* ordered YSc0.5Al0.5N2 (No. 139): PBE (remark: doubtful: the cell and its end members may not have kept one structure) mixing energy relative to YScN2 and YAlN2 in the P4/mmm structure 5.591 meV atom⁻¹